[PBE] Cu (Fm-3m): density of states within about 0.2 eV of the Fermi energy = 0.293 states/eV per atom, ⟨v_F⟩ = 11.26 10⁵ m/s